## KGe2H3O5 in P1
r2SCAN+D3(BJ) results
remark: doubtful: it includes the strain energy of another functional's geometry
ΔH_f: -1.3 eV atom⁻¹

## TiAuAl in Cmcm
PBEsol results
DOS near E_F (about ±0.4 eV): 0.837 states/eV per atom

## TaRu5Si4 in P4/mmm, -1.5% biaxial strain in the (110) plane
r2SCAN+SOC results
volume per atom: 13 Å3/atom

## Y2LaCu in P4mm
LDA results
DOS near E_F (about ±0.2 eV): 1.419 states/eV per atom
mean carrier speed at the Fermi energy: 2.783 10⁵ m/s

## PtCoO2 in R-3m, at 10 GPa
PBEsol results
volume per atom: 10 Å3/atom

## MgCdZn3S5 in R3m, +2% biaxial strain in the (0001) plane, other dimensions held
r2SCAN results
theoretical lowest direct bandgap: 2.222 eV

## Y2In3Ga3N8 in P3m1
HSE06 results
volume per atom: 15 Å3/atom

## Ga3AsSb2 in P3m1
LDA results
volume per atom: 26 Å3/atom

## CsCl-type cesium iodide
r2SCAN0 results
theoretical lowest direct bandgap: 5.944 eV
experimental value: band gap 6.4 eV (host lattice of activated phosphor)

## GaAg3 in P-6m2, on the lattice of AuAg3
MS-PBEl results
theoretical bandgap energy: 0.0 eV

## K2NaIBr2 in Immm
r2SCAN results
effective mass of electrons: 0.36 m0

## tantalum monoboride in Cmcm, +3% shear strain between [100] and [010]
PBEsol results
lowest zone-center optical phonon frequency (negative if imaginary): 170.3 cm-1